We ran r²SCAN+rVV10 on the reaction Ru(acac)2(CO)2 → C12H13O6Ru* + H* (by C-H scission; Ru(acac)2(CO)2 = bis(acetylacetonato)dicarbonylruthenium) on Pt(111) (clean surface) (1.67 nm² cell) and found that its dTS(C–H) of the bond cleaved in the reaction is 1.40 Å, its lower limit of the transition-state imaginary frequency is 851 cm^-1 and its ZPE contribution to the energy of the transition state measured from the separated reactants is -0.22 eV.